ordered GaTe₀.₅S₀.₅ (R3m, No. 160) (at 1 GPa) was studied in rev-vdW-DF2, where its volume equals 25.5 A^3/atom.

Sc₆In₃P₂N (C2/m, No. 12) was studied in DFT (LDA) (remark: doubtful: it includes the strain energy of another functional's geometry), where its energy relative to the composition-weighted average of Sc₂InN and Sc₂InP in their R3̄m forms equals 41.68 meV/atom.

Within rMS-RPBEl, CaCuO₂ (P4/mmm, No. 123) (under uniaxial strain of -1.5% in the [110] direction) is found to have a volume of 12.1 A^3/atom.

PbZn3Se2Te2 (Amm2) was studied in BLYP (remark: doubtful: it includes the strain energy of another functional's geometry), where its enthalpy of formation equals -0.50 eV per atom.